Relaxed structures from a DFT study of the etch step *LaBr + *O + HBr(g) → *LaBr-Br + *O-H (HBr splitting its H-Br bond; once the site has reacted with 1 HBr) on bare hexagonal La2O3(0001)

They can include metastable forms, forms that only their symmetry keeps from distorting, and reference structures, such as a clean host or a free molecule. Many lattices were held, and may come from another functional. Learned potentials proposed many of the starting structures, and made any amorphous part.

A slab (1 Br, 1 H, 36 La and 54 O atoms), relaxed in r2SCAN+rVV10 with the first 45 atoms held:
92
Lattice="11.7859 0 0 -5.893 10.2069 0 0 0 25" pbc="T T F"
O 1.963 1.134 6
O 5.891 1.134 6
O 9.82 1.134 6
O -0.001 4.536 6
O 3.927 4.536 6
O 7.856 4.536 6
O -1.966 7.938 6
O 1.963 7.938 6
O 5.891 7.938 6
La -0.001 2.267 6.603
La 3.928 2.267 6.603
La 7.856 2.267 6.603
La -1.965 5.67 6.603
La 1.963 5.67 6.603
La 5.892 5.67 6.603
La -3.93 9.072 6.603
La -0.001 9.072 6.603
La 3.928 9.072 6.603
O 3.926 0 8.106
O 7.855 0 8.106
O 11.784 0 8.106
O 1.962 3.402 8.106
O 5.891 3.402 8.106
O 9.819 3.402 8.106
O -0.002 6.805 8.106
O 3.926 6.805 8.106
O 7.855 6.805 8.106
La 1.96 1.131 9.585
La 5.888 1.131 9.585
La 9.817 1.131 9.585
La -0.005 4.533 9.585
La 3.924 4.533 9.585
La 7.853 4.533 9.585
La -1.969 7.936 9.585
La 1.96 7.936 9.585
La 5.888 7.936 9.585
O -0.004 2.265 10.241
O 3.924 2.265 10.241
O 7.853 2.265 10.241
O -1.968 5.668 10.241
O 1.96 5.668 10.241
O 5.889 5.668 10.241
O -3.933 9.07 10.241
O -0.004 9.07 10.241
O 3.924 9.07 10.241
O 5.923 1.135 11.986
O 9.791 1.155 11.976
O 0.029 4.536 12.05
O 7.854 4.482 11.972
O 3.902 4.554 12.029
O 1.957 1.099 12.074
O 1.961 7.929 12.059
O 5.893 7.946 12.095
O -1.988 7.968 12.103
La -0.029 2.249 12.684
La 3.95 2.261 12.688
La 7.855 2.259 12.679
La 5.925 5.633 12.667
La -1.992 5.652 12.71
La 1.955 5.674 12.666
La 0 9.1 12.698
La 3.92 9.126 12.678
La -3.95 9.067 12.751
O 11.545 0.176 14.111
O 7.82 6.432 14.111
O 7.849 0.019 14.157
O 4.17 0.268 14.243
O -1.922 3.432 14.175
O 5.787 3.391 14.229
O -0.04 6.798 14.214
O 3.979 6.781 14.245
O 2.1 3.279 14.288
O -3.972 9.013 15.32
La 3.94 4.611 15.648
La 5.801 7.868 15.6
La 1.93 1.135 15.657
La 5.959 1.086 15.709
La 9.847 1.136 15.697
La -0.019 4.542 15.701
La 7.858 4.568 15.725
La 1.987 7.923 15.656
La -1.889 7.947 15.764
O 7.875 2.272 16.248
O 0.031 2.267 16.307
O -1.944 5.695 16.349
O 1.961 5.664 16.25
O 0.096 9.043 16.254
O 3.937 9.059 16.286
O 5.874 5.691 16.358
O 3.974 2.392 16.688
H 3.875 2.053 17.591
Br -2.784 9.862 18.169

A slab (2 Br, 2 H, 36 La and 54 O atoms), relaxed in r2SCAN+rVV10 with the first 45 atoms held:
94
Lattice="11.7859 0 0 -5.893 10.2069 0 0 0 27.5" pbc="T T F"
O 1.963 1.134 6
O 5.891 1.134 6
O 9.82 1.134 6
O -0.001 4.536 6
O 3.927 4.536 6
O 7.856 4.536 6
O -1.966 7.938 6
O 1.963 7.938 6
O 5.891 7.938 6
La -0.001 2.267 6.603
La 3.928 2.267 6.603
La 7.856 2.267 6.603
La -1.965 5.67 6.603
La 1.963 5.67 6.603
La 5.892 5.67 6.603
La -3.93 9.072 6.603
La -0.001 9.072 6.603
La 3.928 9.072 6.603
O 3.926 0 8.106
O 7.855 0 8.106
O 11.784 0 8.106
O 1.962 3.402 8.106
O 5.891 3.402 8.106
O 9.819 3.402 8.106
O -0.002 6.805 8.106
O 3.926 6.805 8.106
O 7.855 6.805 8.106
La 1.96 1.131 9.585
La 5.888 1.131 9.585
La 9.817 1.131 9.585
La -0.005 4.533 9.585
La 3.924 4.533 9.585
La 7.853 4.533 9.585
La -1.969 7.936 9.585
La 1.96 7.936 9.585
La 5.888 7.936 9.585
O -0.004 2.265 10.241
O 3.924 2.265 10.241
O 7.853 2.265 10.241
O -1.968 5.668 10.241
O 1.96 5.668 10.241
O 5.889 5.668 10.241
O -3.933 9.07 10.241
O -0.004 9.07 10.241
O 3.924 9.07 10.241
O 1.96 1.089 12.024
O 5.93 1.138 12.016
O 9.776 1.138 12.016
O 7.853 4.448 12.002
O -2.003 7.964 12.023
O 5.923 7.963 12.023
O 0.033 4.567 12.098
O 3.886 4.567 12.097
O 1.96 7.94 12.137
La 7.852 2.246 12.66
La -0.003 2.261 12.697
La 3.923 2.261 12.696
La -1.999 5.675 12.717
La 1.96 5.684 12.734
La 5.919 5.674 12.717
La -3.933 9.072 12.696
La -0.051 9.077 12.695
La 3.971 9.077 12.694
O 7.852 6.314 14.188
O -0.372 6.97 14.222
O 4.293 6.97 14.223
O 4.142 0.314 14.258
O 11.566 0.313 14.258
O 1.96 2.983 14.309
O -1.751 3.399 14.324
O 5.674 3.399 14.321
O 1.961 10.165 14.268
O -3.931 8.956 15.099
O 1.961 5.744 15.241
La 1.961 1.02 15.62
La 1.962 8.059 15.631
La 5.93 1.102 15.708
La 9.777 1.101 15.708
La -0.036 4.575 15.711
La 3.959 4.577 15.712
La 7.855 4.579 15.819
La -1.922 7.892 15.812
La 5.846 7.891 15.81
O 7.854 2.275 16.227
O 0.036 9.069 16.36
O 3.887 9.068 16.362
O -1.919 5.653 16.452
O 5.841 5.652 16.452
O -0.048 2.202 16.715
O 3.97 2.201 16.715
H 0.205 2.342 17.639
H 3.712 2.349 17.637
Br -3.933 9.301 18.147
Br 1.965 4.433 18.166

A slab (2 Br, 2 H, 36 La and 54 O atoms), relaxed in r2SCAN+rVV10 with the first 45 atoms held:
94
Lattice="11.7859 0 0 -5.893 10.2069 0 0 0 27.5" pbc="T T F"
O 1.963 1.134 6
O 5.891 1.134 6
O 9.82 1.134 6
O -0.001 4.536 6
O 3.927 4.536 6
O 7.856 4.536 6
O -1.966 7.938 6
O 1.963 7.938 6
O 5.891 7.938 6
La -0.001 2.267 6.603
La 3.928 2.267 6.603
La 7.856 2.267 6.603
La -1.965 5.67 6.603
La 1.963 5.67 6.603
La 5.892 5.67 6.603
La -3.93 9.072 6.603
La -0.001 9.072 6.603
La 3.928 9.072 6.603
O 3.926 0 8.106
O 7.855 0 8.106
O 11.784 0 8.106
O 1.962 3.402 8.106
O 5.891 3.402 8.106
O 9.819 3.402 8.106
O -0.002 6.805 8.106
O 3.926 6.805 8.106
O 7.855 6.805 8.106
La 1.96 1.131 9.585
La 5.888 1.131 9.585
La 9.817 1.131 9.585
La -0.005 4.533 9.585
La 3.924 4.533 9.585
La 7.853 4.533 9.585
La -1.969 7.936 9.585
La 1.96 7.936 9.585
La 5.888 7.936 9.585
O -0.004 2.265 10.241
O 3.924 2.265 10.241
O 7.853 2.265 10.241
O -1.968 5.668 10.241
O 1.96 5.668 10.241
O 5.889 5.668 10.241
O -3.933 9.07 10.241
O -0.004 9.07 10.241
O 3.924 9.07 10.241
O 1.98 1.125 12
O 5.864 1.126 11.987
O 9.831 1.128 11.998
O 0.001 4.522 12.004
O 3.926 4.528 11.967
O 7.84 4.514 11.974
O 1.969 7.928 12.208
O 5.878 7.947 12.187
O -1.971 7.978 12.175
La 0.002 2.258 12.697
La 3.921 2.308 12.658
La 7.858 2.25 12.687
La -1.991 5.626 12.713
La 1.962 5.595 12.661
La 5.906 5.619 12.685
La -3.97 9.12 12.712
La 0.024 9.137 12.732
La 3.918 9.164 12.772
O 7.803 0.245 14.057
O 0.026 0.296 14.159
O 4.059 0.339 14.157
O 9.78 3.376 14.218
O 3.946 6.447 14.199
O 7.838 6.385 14.248
O 2.045 3.323 14.272
O 5.83 3.291 14.307
O -0.05 6.499 14.261
H -2.417 9.913 14.653
O -3.675 9.042 15.249
La 1.993 7.737 15.456
O 3.917 8.95 15.493
La 5.962 7.809 15.576
La 9.869 1.101 15.742
La 3.955 4.585 15.724
O 0.087 8.967 15.675
La 6.008 1.09 15.765
La 0.013 4.519 15.755
La 7.868 4.464 15.785
La -1.846 7.698 15.837
La 1.782 1.122 15.87
O -0.031 2.326 16.345
O 7.889 2.157 16.422
O 1.987 5.654 16.38
O 5.909 5.684 16.387
O -1.963 5.55 16.503
O 3.904 2.354 16.686
H 3.931 1.968 17.575
Br 5.938 9.692 17.944
Br -1.902 9.8 18.106
